Within PBEsol ΔSCF on HSE06 geometries, a Si atom (bonded to 1 O at 1.67 Å and 3 Si at 2.36 to 2.57 Å; 1.4 Å from the defect's centre; 0.6 Å into the Si from the interface) at an O vacancy (charge 0; 0.5 Å into the amorphous SiO2 from the interface) in a stack of SiO<sub>2</sub>/Si(001) (remark: atoms' shifts narrowly missed their lab check; one small model of the interface; the frozen core made Si's shifts 12% too large in test molecules) is found to have a ΔE<sub>B</sub>(Si 2p) relative to the same atom in the defect-free system of -0.46 eV, a Si 2p binding-energy shift excluding final-state screening, vs. the same atom with no defect of -0.13 eV and a final-state term of ΔE<sub>B</sub>(Si 2p) relative to the same atom in the defect-free model of -0.33 eV.